First-principles data

CaHBr(001)/LaTaO4(100)
functional: r²SCAN+rVV10
work of separation: 0.409 J/m^2
closest atomic contact across the interface: 3.17 Å
interface dipole barrier: 0.0981 eV